r2SCAN with HSE06 band edges predicts that the V_Ga defect in hexagonal InGaO3 in P6_3/mmc has a trap level Et − Ev (-/0) of 1.64 eV, a trap depth Ec − Et (-/0) of 1.64 eV, a trap level Et − Ev (2-/-) of 1.87 eV, a trap depth Ec − Et (2-/-) of 1.41 eV, a trap level Et − Ev (3-/2-) of 2.26 eV and a trap depth Ec − Et (3-/2-) of 1.02 eV. HSE06 predicts that the S_P defect in IrP2 in P2_1/c (4e site (0.34, 0.62, 0.13)) (remark: further charges may be stable) has a trap level Et − Ev (0/+) of 1.14 eV and a trap depth Ec − Et (0/+) of 0.03 eV. DD-RSH-CAM gives O vacancy in Ba3(VO)2(PO4)4 in P-1 (site 2i at 0.47 0.02 0.19) (remark: further charges may be stable) a trap level Et − Ev (+/2+) of 0.94 eV and a trap depth Ec − Et (+/2+) of 4.37 eV. r2SCAN predicts that O on C's site next to interstitial O in 4H-SiC in P63mc has a trap level Et − Ev (0/2+) of -0.05 eV. HSE06 predicts that F_O-Al_Ti in anatase TiO2 in I4_1/amd has a trap level Et − Ev (0/+) of 0.64 eV and a trap depth Ec − Et (0/+) of 3.01 eV. HSE06 gives the Zr_La defect in La2Zn2O5 in Pnma a trap level Et − Ev (-/+) of 2.88 eV and a trap depth Ec − Et (-/+) of 0.52 eV. r2SCAN predicts that V_N-Ca_Ga in GaN has a trap level Et − Ev (+/2+) of 0.31 eV and a trap level Et − Ev (0/+) of 0.39 eV. r2SCAN with HSE06 band edges gives Mg on Cu's site in delafossite CuRhO2 in R-3m (remark: further charges may be stable) a trap level Et − Ev (0/+) of 2.19 eV and a trap depth Ec − Et (0/+) of 0.06 eV. r2SCAN with HSE06 band edges predicts that the H_i defect in LiBeN in P2_1/c has a trap level Et − Ev (-/+) of 2.37 eV and a trap depth Ec − Et (-/+) of 1.53 eV. DD-RSH-CAM predicts that the V_S defect in MgBe2S3 in Cc (4a (0.36, 0.23, 0.63)) (remark: further charges may be stable) has a trap level Et − Ev (2-/-) of 4.79 eV and a trap depth Ec − Et (2-/-) of 0.08 eV. r2SCAN+rVV10 with HSE06 band edges gives the V_O defect in Ge3Sb2O9 in P6_3/m (6h position, fractional coordinates 0.26, 0.19, 0.25) (remark: From another starting structure this defect rearranged the whole cell, so a lower form exists, its energies are upper limits, and its levels may be wrong) a trap level Et − Ev (-/0) of 3.45 eV, a trap depth Ec − Et (-/0) of 1.02 eV, a trap level Et − Ev (2-/-) of 3.74 eV and a trap depth Ec − Et (2-/-) of 0.73 eV. HSE06 predicts that F on Se's site in HgCd2SeS2 in Cmc21 has a trap level Et − Ev (0/+) of 1.38 eV and a trap depth Ec − Et (0/+) of 0.01 eV. PBE0 gives V_Si-V_O in zircon (ZrSiO4) (remark: v_O–v_Si(+2) can rearrange into a lower defect; the host may rearrange around v_O–v_Si(+2); the host may rearrange around v_O–v_Si(+1); v_O–v_Si can rearrange into a lower defect) a trap level Et − Ev (+/2+) of 1.68 eV. HSE06 predicts that Be on Al's site in La3MgAlS7 in P63 has a trap level Et − Ev (-/+) of 0.73 eV and a trap depth Ec − Et (-/+) of 2.64 eV. r2SCAN with HSE06 band edges predicts that the F_O defect in Al2Si2O7 in C2/m (Wyckoff 2c, x = 0, y = 0, z = 0.5) (remark: further charges may be stable; The perfect crystal gains by a distortion that a defect or a carrier set off in another calculation, so it is probably unstable at 0 K, and these numbers are for the undistorted form) has a trap level Et − Ev (-/+) of 5.27 eV and a trap depth Ec − Et (-/+) of 2.03 eV. r2SCAN+rVV10 with HSE06 band edges gives the V_Sn defect in AgCuCdSnSe4 in I-4 a trap level Et − Ev (+/2+) of 0.17 eV and a trap depth Ec − Et (+/2+) of 0.44 eV. DD-RSH-CAM gives La on Ba's site in BaAu2O4 in I41/a (remark: further charges may be stable) a trap level Et − Ev (0/+) of 3.09 eV and a trap depth Ec − Et (0/+) of 0.98 eV. HSE06 predicts that the O_P defect in ordered GaAs0.25P0.75 in P-43m has a trap level Et − Ev (-/+) of 1.17 eV and a trap depth Ec − Et (-/+) of 0.78 eV. HSE06 predicts that the Fe_Na defect in NaPbB5O9 in P2_1/c has a trap level Et − Ev (+/2+) of 0.99 eV, a trap depth Ec − Et (+/2+) of 4.95 eV, a trap level Et − Ev (0/+) of 4.23 eV, a trap depth Ec − Et (0/+) of 1.71 eV, a trap level Et − Ev (2-/0) of 5.26 eV and a trap depth Ec − Et (2-/0) of 0.69 eV. r2SCAN+rVV10 with HSE06 band edges gives Sn on As's site in In3AsSe6 in P-1 a trap level Et − Ev (0/+) of 0.77 eV, a trap depth Ec − Et (0/+) of 0.64 eV, a trap level Et − Ev (-/0) of 0.78 eV and a trap depth Ec − Et (-/0) of 0.63 eV. HSE06 predicts that the V_P defect in ordered CdSnAs0.5P1.5 in C2 (Wyckoff 4c, x = 0.25, y = 0.26, z = 0.74) (remark: further charges may be stable) has a trap level Et − Ev (0/+) of 0.53 eV, a trap depth Ec − Et (0/+) of 0.44 eV, a trap level Et − Ev (-/0) of 0.82 eV and a trap depth Ec − Et (-/0) of 0.15 eV. HSE06 gives the H_i defect in AgCuCdSiS4 in I-4 a trap level Et − Ev (-/+) of 1.46 eV and a trap depth Ec − Et (-/+) of 0.65 eV. HSE06 gives Br on Se's site in Ca2SiSe4 in Pnma (site 4c at 0.41 0.25 0.25) a trap level Et − Ev (0/+) of 2.41 eV, a trap depth Ec − Et (0/+) of 1.04 eV, a trap level Et − Ev (-/0) of 2.73 eV and a trap depth Ec − Et (-/0) of 0.72 eV. r2SCAN with HSE06 band edges gives the Cl_S defect in alpha-Tb2S3 (Wyckoff 4c, x = 0.27, y = 0.25, z = 0.2) (remark: Its formation energy is below zero at every Fermi level, so either the crystal takes up this defect in bulk, or a competing phase that would limit it isn't listed; 4f levels left out) a trap level Et − Ev (0/+) of 1.30 eV and a trap depth Ec − Et (0/+) of 0.02 eV. DD-RSH-CAM gives the Y_i defect in 4M-YSeF a trap level Et − Ev (2+/3+) of 1.99 eV, a trap depth Ec − Et (2+/3+) of 1.72 eV, a trap level Et − Ev (+/2+) of 2.69 eV, a trap depth Ec − Et (+/2+) of 1.02 eV, a trap level Et − Ev (0/+) of 3.20 eV and a trap depth Ec − Et (0/+) of 0.51 eV. HSE06 predicts that Sr on Hf's site next to Zr on Hf's site in monoclinic HfO2 in P21/c (remark: the host may rearrange around Sr_Hf–Zr_Hf(+1)) has a trap level Et − Ev (0/+) of 0.72 eV and a trap depth Ec − Et (0/+) of 4.97 eV. r2SCAN with HSE06 band edges predicts that substitutional vanadium on the Zn site in Cu2ZnSiTe2S2 in C2 has a trap level Et − Ev (0/+) of 0.68 eV and a trap depth Ec − Et (0/+) of 1.10 eV. HSE06 gives the H_i defect in RbH2I3O9 in P1 a trap level Et − Ev (-/+) of 2.72 eV and a trap depth Ec − Et (-/+) of 2.12 eV. r2SCAN with HSE06 band edges predicts that the Zr_La defect in ZrCuSiAs-type LaZnAsO in P4/nmm has a trap level Et − Ev (0/+) of 1.30 eV and a trap depth Ec − Et (0/+) of 0.01 eV. HSE06 gives Cl on O's site in YSc3O6 in P21/m (site 2e at 0.12 0.25 0.96) a trap level Et − Ev (0/+) of 4.23 eV and a trap depth Ec − Et (0/+) of 0.04 eV. DD-RSH-CAM predicts that the V_O defect in K2TiO3 in Cmcm (8e site (0.37, 0, 0)) (remark: further charges may be stable) has a trap level Et − Ev (+/2+) of 4.36 eV, a trap depth Ec − Et (+/2+) of 3.09 eV, a trap level Et − Ev (0/+) of 5.09 eV and a trap depth Ec − Et (0/+) of 2.37 eV. r2SCAN with HSE06 band edges predicts that the Cl_O defect in Gd2S3-type Y2O3 (Wyckoff 4c, x = 0.03, y = 0.25, z = 0.39) has a trap level Et − Ev (0/+) of 4.26 eV and a trap depth Ec − Et (0/+) of 0.02 eV.